Computed values

NbN (Fm-3m), in uniaxial strain normal to (111), lateral lattice held | r2SCAN (remark: in r2SCAN the structure is unstable, or nearly so, even before it's strained) | E_strain at tensile strain ε = 54% 2103.7 meV per atom | E_strain at tensile strain ε = 57% 2274.5 meV per atom | E_strain at tensile strain ε = 60% 2443.2 meV per atom
ruthenium metal (No. 194), [21̄1̄3] tensile deformation with full transverse and shear relaxation | r2SCAN (remark: past the first instability in r2SCAN) | E_strain at tensile strain ε = 7.5% 99.8 meV per atom | E_strain at tensile strain ε = 8.8% 129.8 meV per atom | E_strain at tensile strain ε = 10% 161.1 meV per atom | E_strain at tensile strain ε = 11.1% 188.7 meV per atom | E_strain at tensile strain ε = 12.5% 224.6 meV per atom | E_strain at tensile strain ε = 15% 281.4 meV per atom